Simulation summary

- ordered Sc4.5In1.5N (P4/mmm): r2SCAN+rVV10 ρ_calc 4.83 g/cm3, energy relative to the most stable decomposition products 12 meV atom⁻¹, E_coh 5.00 eV per atom, N(E_F) 0.42 per eV per atom
- ZnSrOS (P63mc): HSE06 theoretical min. direct gap 3.82 eV, theoretical energy gap including spin-orbit interaction 3.79 eV
- KTbSe4 (P4/nbm): HSE06 (remark: 4f levels left out) theoretical min. direct gap 2.18 eV
- CrCaO3 (Pnma): r2SCAN, with HSE06's ε∞ maximum phonon frequency ω_max at Γ (with NAC) 829 cm-1
- HgTb4S2 (Cmcm): r2SCAN (remark: 4f moments left out) magnetization M 0.0 Bohr magnetons per atom
- Cu5Ge2 (Cmcm): revTPSS formation energy from the elements 0.0 eV per atom
- W7CoY16O48 (P1): r2SCAN volume per atom 13 Å^3/atom
- WCaO4 (I41/a): r2SCAN+rVV10 ρ_calc 6.24 g/cm3, energy relative to the most stable decomposition products -130 meV atom⁻¹, E_coh 6.56 eV per atom; vs measured: density = 6.12 g/cm³ (tetragonal, 293 K, X-ray density)
- Mo3Nb6Ti (P21/m): r2SCAN volume per atom 17 Å^3/atom
- (10-2) Pd5B surface (P21/c): r2SCAN surface energy σ 1.7 J/m^2
- Ti3Ba3O8 (P-1): r2SCAN+U ρ_calc 5.72 g/cm3, energy relative to the most stable decomposition products 23 meV atom⁻¹
- MoIrSi (Pnma): r2SCAN ρ_calc 12.35 g/cm3, energy relative to the most stable decomposition products -35 meV atom⁻¹, E_coh 6.37 eV per atom, N(E_F) 0.27 per eV per atom
- (112) TiAl3-type InPd3 surface (I4/mmm): RPBE adsorption energy of atomic hydrogen at the GGA-RPBE level -0.35 eV, OH adsorption energy using the revised PBE functional of Hammer, Hansen and Nørskov 0.75 eV, E_ads(H) − E_ads(OH) (RPBE) -1.10 eV
- NiV9O15 (P-1), (10-1) surface: r2SCAN workfunction 3.5 eV
- Li15TlTa16O48 (P-1): r2SCANh theoretical energy gap including spin-orbit interaction 2.97 eV, ρ_calc 7.19 g/cm3, energy relative to the most stable decomposition products 134 meV atom⁻¹
- (001) Mo4Nb3Ti2 surface (I4/mmm): r2SCAN workfunction 3.7 eV